First-principles data

O at an interstitial site in amorphous In-Ga-Zn oxide (In:Ga:Zn = 3:1:2 at. ratio) (site whose q = 0 relaxed structure is a peroxide, cation distances 1.93 Å (Zn) and 2.44 Å (In) for one O, 2.27, 2.31 and 2.32 Å (all In) for the other) was studied in DD-PBE0 (remark: a learned potential made the glass; not checked against measurements, and a related check on crystals missed; a single hole may be bound too weakly; one site in one model; includes a lasting rearrangement of the glass; a lower form of another sort isn't counted), where its effective correlation energy U_eff equals -0.96 eV.
a single Ru adatom at an A step (with a square microfacet) of Pd(111) was studied in transition-state theory on RPBE with PBEsol's prefactor (remark: the same calculation in r2SCAN+rVV10 missed its lab check on barriers; the adatom is metastable, as it's lower once it enters or rearranges the surface; the slab's magnetism may be an artefact), where its hopping rate per path along the step edge, at its foot, at 25 °C equals 1100 s⁻¹, its hopping rate per path along the step edge, at its foot, at 100 °C equals 93000 s⁻¹, its hopping rate per path along the step edge, at its foot, at 250 °C equals 1.5e+07 s⁻¹ and its hopping rate per path along the step edge, at its foot, at 400 °C equals 2.4e+08 s⁻¹.
the aqueous cleavage of the Si-O bond of Si(OH)2-O in the ring Si(OH)2O(SiH2O)2 (a cluster model of strained SiO2) by water (helped by NH3) (3 further explicit waters, etchant at 1 mol/L, an alternative to the lowest path found, associative path) was studied in LC-ωPBE-D3(BJ)/SMD//B3LYP-D4 (remark: this method missed its lab check), where its Gibbs free energy of activation ΔG‡ at 25 °C for the greatest climb from the reactants or any previously reached minimum equals 55.0 kJ mol⁻¹.
Within r2SCAN on HSE06 geometries, Al(Hf)–Sc(Hf) in monoclinic hafnium(IV) oxide (P21/c) (charge -1, spin 1/2, about C1 symmetry, nucleus: O with 3 Hf at 2.10 to 2.14 Å and 1 O at 2.16 Å, 2.16 Å from the atom with the most spin) (remark: this charge is never the stable one; in a test radical the isotropic part was over 25% off the all-electron value) is found to have an isotropic hyperfine parameter a for ¹⁷O of -86.5 MHz and an electron–nuclear dipolar coupling constant T for ¹⁷O (A∥ = A_iso + 2T) of -60.3 MHz.
tetragonal (P42/nmc) HfO2 with La on 6.25% of the cation sites and compensating vacancies on 1.56% of the O sites (clamped to the polar phase's (001) plane at -1% biaxial strain, in its own lowest orientation, one quasi-random Hf30La2O63 cell) was studied in HSE06 on r2SCAN+rVV10 geometries (remark: the same calculation in r2SCAN+rVV10 missed its lab check; the tetragonal cell is distorted, and is tetragonal only on average), where its energy referenced to the polar Pca21 film equals 24.5 meV per formula unit.
Mn(Ga)–S(N) in hexagonal gallium mononitride (charge 0, spin 5/2, about Cs symmetry, nucleus: S with 3 Ga at 2.23 to 2.25 Å and 1 Mn at 2.33 Å, part of the defect, 2.33 Å from the atom with the most spin) was studied in HSE06, where its ³³S quadrupolar coupling constant C_Q equals 7.87 MHz, its asymmetry parameter η equals 0.05, its ∫(ρ↑ − ρ↓) dV over the atom's Voronoi cell equals 0.071 electrons, its local s-channel spin population (PAW-sphere projection) equals 0.005 electrons, its p-projected spin magnetization within the atom's PAW sphere equals 0.015 electrons and its integrated d spin density inside the atomic PAW sphere equals 0.010 electrons.
Within r2SCAN on r2SCAN+rVV10 geometries, intact adsorbed MgCp2 on non-crystalline SiO2 carrying 4.1 OH per nm² of surface (adsorbed at a surface density of 0.69 × 10¹⁴ per cm²) (remark: one small patch, and a learned potential made the glass; the surface is metastable, as it has a lower form; partly dissociated, with a bond stretched by over 18%) is found to have a vacuum level (VL) shift due to the adsorbate, referenced to the adsorbate-free surface of 0.21 eV.
a single Pd adatom at an A step (with a square microfacet) of Ir(111) was studied in RPBE, where its step attachment energy at the ascending step edge, relative to the terrace (negative if bound to the step) equals -0.776 eV.
An isolated 2.95 nm thick (110) slab of titanium monoaluminide (P4/mmm) (slab of 21 atomic layers with two Al-terminated surfaces, Miller indices based on the 4-atom cell) was studied in PBEsol on rescaled r2SCAN geometries (remark: functionals differ widely on its moments), where its largest atomic moment, m_max equals 0.00 μ_B.
Ir on Ga's site in Ga3AlP4 (P-43m) (an ordered alloy) was studied in HSE06 (remark: spin-orbit coupling matters here, and is left out; less sure for a partly filled d or f shell; a charge may not be stable; a lower state may be missing), where its (2+/+) CTL above the VBM equals 0.17 eV and its (2+/+) CTL below the CBM equals 2.12 eV.
An O atom (bonded to 2 In and 1 Ga; 3.44 Å from the defect) at interstitial H (charge -1; as H on metal; nearest metals In at 1.9 Å, In at 1.9 Å, Ga at 2.3 Å, In at 3.2 Å and Ga at 3.3 Å) in amorphous In-Ga oxide (In:Ga = 2:1) was studied in r2SCAN (remark: not checked against measurements; a learned potential made the glass; usually not the lowest form at this charge; without the cell's charged background, about 0.2 eV higher per unit of positive charge; with the core hole its sign may differ), where its O 1s binding energy shift without final-state effects, relative to the O average in the defect-free film equals 0.09 eV and its defect-induced initial-state shift in the O 1s binding energy of the same atom equals 0.08 eV.
Within PBEsol ΔSCF on HSE06 geometries, a Si atom (bonded to 3 Si at 2.35 to 2.37 Å and 1 Ge at 2.39 Å; 3.9 Å from the defect's centre; 7.3 Å into the Si0.75Ge0.25 from the Si0.75Ge0.25/SiO2 interface at the channel's upper face) at a Si vacancy (charge 0; spin moment 2 μB; 7.3 Å into the Si0.75Ge0.25 from the Si0.75Ge0.25/SiO2 interface at the channel's upper face) in a stack of HfO2/SiO2 on Si0.75Ge0.25(001) strained to Si (remark: atoms' shifts narrowly missed their lab check; one small model of the interface; the alloy is an ordered stand-in; the mean of any spin-split line; the frozen core made Si's shifts 12% too large in test molecules) is found to have a ΔBE(Si 2p) vs. the interior average of defect-free Si0.75Ge0.25 of -0.15 eV.